ωB97X-D3(BJ) gives gaseous LiMe⁻ (doublet, anion of: methyllithium) (remark: more diffuse functions might bind the anion more) a zero-point energy of 0.889 eV, a lowest harmonic wavenumber of 380 cm-1 and a highest harmonic wavenumber of 3019 cm-1.
ωB97X-D3(BJ) gives gaseous SeO2Br2 (name: dibromodioxoselenium) a zero-point energy of 0.240 eV, a lowest harmonic wavenumber of 107 cm-1 and a highest harmonic wavenumber of 1082 cm-1.
ωB97X-D3(BJ) predicts that gaseous GaH2(NEt2)⁺ (doublet, cation of: (diethylamido)dihydridogallium) has a zero-point energy of 4.165 eV.
ωB97X-D3(BJ) gives gaseous TiClBr3 (name: tribromochlorotitanium) a zero-point energy of 0.130 eV, a lowest harmonic wavenumber of 78 cm-1 and a highest harmonic wavenumber of 507 cm-1.
ωB97X-D3(BJ) gives gaseous LuI3⁺ (doublet, cation of: lutetium triiodide) a zero-point energy of 0.047 eV.
ωB97X-D3(BJ) predicts that gaseous SnCl2(CO) (name: carbonyldichlorotin) has a zero-point energy of 0.232 eV, a lowest harmonic wavenumber of 43 cm-1 and a highest harmonic wavenumber of 2282 cm-1.
ωB97X-D3(BJ) predicts that gaseous SiH2(NSi2H6) (name: (disilylamido)dihydridosilicon) has a zero-point energy of 2.000 eV.
ωB97X-D3(BJ) gives gaseous CHClBr2⁻ (doublet, in loosely held pieces, anion of: dibromochloromethane) a zero-point energy of 0.427 eV, a lowest harmonic wavenumber of 31 cm-1 and a highest harmonic wavenumber of 3002 cm-1.
ωB97X-D3(BJ) predicts that gaseous ZnCl(hfac) (name: chloro(hexafluoroacetylacetonato)zinc) has a zero-point energy of 1.885 eV.
ωB97X-D3(BJ) gives gaseous GaMe(PH3) (name: methyl(phosphine)gallium) a zero-point energy of 1.635 eV.
ωB97X-D3(BJ) gives gaseous SnH2I (name: dihydridoiodotin) a zero-point energy of 0.356 eV.
ωB97X-D3(BJ) predicts that gaseous HfI2⁻ (doublet, anion of: hafnium diiodide) has a zero-point energy of 0.025 eV.